Si(100)-2×1 fully terminated by H–Si–Si–H dimers, reaction Si-H* + SiH3(NSi2H6) → Si-SiH3* + disilazane (ligand exchange on a hydrogen-ended surface), 1.18 nm² surface cell by RPBE//r²SCAN+rVV10 (remark: not checked against measurements) => adsorption energy before reaction (negative if bound) 0.35 eV, reaction energy (from the separated reactants to the separated products) 0.20 eV, reaction energy (from the separated reactants to the adsorbed products, before desorption) 0.46 eV, desorption energy of the gaseous product -0.26 eV